r²SCAN predicts that P on the S site (next to 1 Cd and 3 Mg) in CdMgS2 in No. 156 (1 in 18) has a ΔE_sub of 3.36 eV.